First-principles data

r2SCAN gives an In atom (with a share of the trapped electrons; neighbours O at 2.10, 2.17 and 2.24 Å; nearest metal In at 2.78 Å; 3.39 Å from the defect) at an O vacancy holding one H (charge -1; as H on metal; the missing O was bonded to 3 In; nearest metals In at 1.9 Å, In at 2.0 Å, In at 3.4 Å, In at 3.5 Å and Zn at 3.5 Å) in indium zinc oxide (amorphous, 5 In per 1 Zn) (remark: a learned potential made the glass; it may ionize in a larger cell; metals trap two of the electrons, and in HSE06 such forms are almost never as stable as charge +1) a s-electron gain inside the atomic sphere vs. the same atom with no defect of 0.24. r2SCAN gives a Zn atom (with a share of the trapped electrons; neighbours O at 1.97, 2.09 and 2.10 Å; nearest metal Zn at 2.43 Å; 1.48 Å from the defect) at an O vacancy with one H 2.6 Å away (charge -1; as H on metal; the missing O was bonded to 4 Zn; the metals nearest to the vacant site are Zn at 1.5 Å, Zn at 1.6 Å, Zn at 1.8 Å, Zn at 2.1 Å and Zn at 3.5 Å) in gallium zinc oxide (amorphous, 1 Ga per 2 Zn) (remark: a learned potential made the glass; metals trap two of the electrons, and in HSE06 such forms are almost never as stable as charge +1) a s-electron gain inside the atomic sphere vs. the same atom with no defect of 0.07. r2SCAN gives an In atom (with a share of the trapped electrons; neighbours O at 2.17, 2.27, 2.27 and 2.40 Å; H at 1.91 Å; nearest metal Ga at 2.82 Å; 1.77 Å from the defect) at an O vacancy holding one H (charge -1; as H on metal; the missing O was bonded to 1 In, 1 Ga and 1 Zn; nearest metals In at 1.8 Å, Zn at 2.1 Å, Ga at 2.3 Å, In at 3.2 Å and In at 3.3 Å) in amorphous 2:3:1 indium-gallium-zinc oxide (remark: a learned potential made the glass; it may ionize in a larger cell; metals trap two of the electrons, and in HSE06 such forms are almost never as stable as charge +1; includes a lasting rearrangement of the glass) a s-electron gain inside the atomic sphere vs. the same atom with no defect of 0.05. r2SCAN predicts that an In atom (with a share of the trapped electrons; neighbours O at 2.12, 2.19, 2.24 and 2.30 Å; nearest metal Zn at 2.99 Å; 5.56 Å from the defect) at interstitial H (charge -1; as a hydroxyl; nearest metals In at 2.4 Å, Ga at 2.5 Å, In at 2.5 Å, In at 2.6 Å and Zn at 2.7 Å) in amorphous In-Ga-Zn oxide (In:Ga:Zn = 4:1:1) (remark: a learned potential made the glass; it may ionize in a larger cell; metals trap two of the electrons, and in HSE06 such forms are almost never as stable as charge +1; includes a lasting rearrangement of the glass) has a s-electron gain inside the atomic sphere vs. the same atom with no defect of 0.14.